{"compound": "triclinic HO3P2", "space_group": "#1", "method": "r²SCAN", "atomic volume [Å³ per atom]": 17}
{"compound": "tetragonal Ac2O3", "space_group": "#122", "method": "r²SCAN", "ΔH_f [eV/atom]": -3.5}
{"compound": "monoclinic C4PaTh3", "space_group": "#12", "method": "r2SCAN+rVV10", "atomic volume [Å³ per atom]": 18}
{"compound": "monoclinic Ag3HgPd4", "space_group": "#12", "system": "(001) slab", "method": "RPBE", "OH adsorption energy (RPBE) [eV]": 0.92}
{"compound": "trigonal As2Ge6Sn", "space_group": "#164", "method": "r2SCAN+rVV10", "ΔH_f [eV/atom]": 0.1}
{"compound": "Ba2PaAs3", "space_group": "C2/m", "system": "elements: metals", "method": "r2SCAN+rVV10", "lowest antisite pair formation energy [eV]": 0.65}
{"compound": "cubic Au3CuSc4", "space_group": "#229", "system": "(111) slab", "method": "r²SCAN", "surface energy γ [J m⁻²]": 1.4}
{"compound": "monoclinic Cd2InLiMgS5", "space_group": "#6", "method": "r2SCAN+rVV10", "ΔH_f [eV/atom]": -1.0}